First-principles data

- Ge2Pd [Cmce, no. 64], +4.5% uniaxial strain along [001], other dimensions held: r²SCAN mean distance to the nearest neighbour 2.622 Å, shortest distance from Ge to its first shell of neighbours 2.607 Å, longest distance from Ge to its first shell of neighbours 2.719 Å